Simulation summary

Task: estimate the r²SCAN+rVV10 result for GaCl3 adsorbed on a full inhibitor layer of (dimethylamino)trimethylsilane (bound by SiMe3(NMe2) + H* → SiC3H9* + C2H7N; 2.5 per nm²), less one molecule per cell, on amorphous HfO2 with 6.7 OH per nm² (1.19 nm² cell) (remark: not checked against measurements; one patch of a glass that a learned potential made).
Answer: molecular adsorption energy (negative if bound) -2.01 eV

Task: estimate the transition-state theory on rev-vdW-DF2//r²SCAN+rVV10 result for the reaction HfCl4 → HfCl3* + Cl* at a full inhibitor layer of hexafluoroacetylacetone (enol) (bound by Hhfac → C5HO2F6* + ½ H2; 2.7 per nm²) on bare Cu(111) (1.48 nm² cell, gas at 10 Pa) (remark: not checked against measurements; from a constrained structure, not a true saddle; the inhibitors move aside, over an unknown barrier; the top may be a constrained point on the way into the layer; with estimated vibrations).
Answer: log10 of the rate constant of the reaction from the adsorbed state in s⁻¹ (250 °C) 3.4